We ran rev-vdW-DF2 on 1T-Te2V [No. 164] ((0001) in-plane biaxial strain of +3%) and found that its density of electronic states g(E) within roughly 0.2 eV on either side of the Fermi level is 0.873 states/eV per atom, its average Fermi velocity is 2.017 10⁵ m/s, its electron spin polarization in an energy window around EF is 61.85 %, its highest spin magnetic moment among all atomic sites is 1.228 μB, its magnetocrystalline anisotropy energy density (positive for an easy axis) is -2.259 MJ/m³ and its orbital part of the moment on the most strongly magnetic element is -0.023 μB.